DFT results

CoRuAsO6 (P-31c), 99Ru Mössbauer spectrum / r²SCAN / Ru Mössbauer isomer shift with respect to ruthenium metal: 0.03 mm/s / Ru Mössbauer quadrupole coupling constant e²qQ: 0.29 mm/s / Ru-site V$_{zz}$: 3.73 ×10²¹ V/m² / Ru-site field-gradient asymmetry parameter: 0.27